First-principles data

- Ta$_4$VCrC$_4$ [No. 166], neutral hydrogen interstitial, 40-atom cell: r2SCAN+rVV10 density of states N(E) averaged over approximately E$_F$ ± 0.4 eV 0.384 states/eV per atom, spin polarization near the Fermi level 17.22 %, net spin magnetisation per cell 8.383 μ_B, highest spin magnetic moment among all atomic sites 2.127 μ_B